According to r2SCAN on r2SCAN+rVV10 geometries, the adsorbed product of the step O-H* + (O)2AlMe* → (O)3Al* + CH4 (earlier: AlMe3 monomer binds at O-H and loses Me as CH4, then the grafted group loses Me as CH4 to another O-H) on amorphous SiO2 with 4.1 OH per nm² (coverage 0.69 per nm²) (remark: one small patch, and a learned potential made the glass; the surface is metastable, as it has a lower form; the product may have lower forms) has a shift of the vacuum level by the adsorbate (relative to the adsorbate-free surface) of -0.30 eV.
At the r2SCAN on r2SCAN+rVV10 geometries level, intact adsorbed HF on fluorinated monoclinic HfO2(-111), with 18.3 F per nm² (coverage 0.76 per nm²) (remark: the surface is metastable, as it has a lower form; a bond of the surface opens) shows a shift of the vacuum level by the adsorbate (relative to the adsorbate-free surface) of 0.09 eV.